First-principles data

Compound	Symmetry	Case	Theory	Remark	Computed band gap Eg [eV]	measured
Ge6SiC	No. 8	(010) surface plane, 3.8 Å film	DFT-PBEsol	-	0.66	-
Co2Ni7	No. 162	(11-20) surface plane, 6.4 Å film	DFT-HSE06	-	0.00	-
Rh2PdZn3	P4/mmm	(110) surface, 8.4 Å film	r2SCAN+D3(BJ)+SOC	-	0.00	-
CoCu8	No. 71	-	DFT-PBEsol	-	0.00	-
BaPb2C2O6F2	No. 166	sheet, 3 layers	r2SCAN+rVV10	-	4.52	-
Sc5Co4Pd	No. 123	(110) surface plane, 6.5 Å film	DFT-HSE06	-	0.00	-
Zr4CO	P2/m	-	rev-vdW-DF2	-	0.00	-
Ti5In	P-62m	(10-10) surface, 17.5 Å film	DFT-PBEsol	-	0.00	-
Hf2Ta3	-	(001) film, about 9 Å thick ({433} on the underlying cubic axes), with Zr for the outermost Hf	DFT-r2SCAN	-	0.00	-
YRhAu2	No. 119	(100) surface plane, 6.2 Å film	DFT-HSE06	-	0.00	-
Ir2MnTe6	-	(010) film, about 8 Å thick (on the ordered crystal's own axes), with Rh for the outermost Ir	BEEF-vdW	-	0.00	-
Nb2IrPd	-	(110) film, about 8 Å thick	DFT-HSE06	-	0.00	-
BaPdGe3	No. 107	(100) surface plane, 6.8 Å film	DFT-PBEsol	-	0.00	-
IrCo8	I4/mmm	(001) surface, 7.0 Å film	DFT-HSE06	-	0.00	-
CdGaNO	No. 29	(110) surface plane, 8.9 Å film	optB86b-vdW	-	0.80	-
Ni5Pt3Sn8	C2/m	-	DFT-r2SCAN	-	0.00	-
ordered Sr0.5Ca0.5Si2	No. 119	-	HSE03+SOC	-	0.00	-
BaNCOI	Pnma	(001) surface, 5.9 Å film	HSE12s	-	5.29	-
Pd3Te	I-4	(110) surface, 14.4 Å film	r2SCAN+SOC	-	0.00	bulk Pd3Te (phase not stated): band gap 0 eV (a metal, no gap)
AgIn2AsTe2	No. 119	-	r2SCANh	-	0.54	-
NbSeSI2	No. 2	-	HSE06+D3	-	2.21	-
MgHgTe2	I-42d	(110) surface, 6.8 Å film	N12	-	1.54	-
Ga4SeSTe4	No. 8	-	r2SCANh	-	2.21	-
germanous oxide	No. 44	-	MVS	-	2.73	-
Ca5MnP4	Cm	-	PBEsol+DMFT	not the ground state	1.28	-
Ca2LaZn3	No. 123	-	DFT-HSE06	-	0.00	-
ordered ZrSi0.25Ge1.75	No. 8	-	r2SCAN+SOC	-	0.00	-
silver nickel oxide	No. 15	(001) surface plane, 7.4 Å film	DFT-PBEsol	-	0.00	-
Sc2IrPt3	No. 166	-	DFT-HSE06	-	0.00	-
NbMo2S2Se4	No. 8	sheet, 2 layers	HSE06+D3(BJ)	-	0.00	-
TaW4Mo	No. 11	(010) surface plane, 8.9 Å film	DFT-HSE06	-	0.00	-
bismuth indate	No. 33	-	HSEsol	-	4.16	-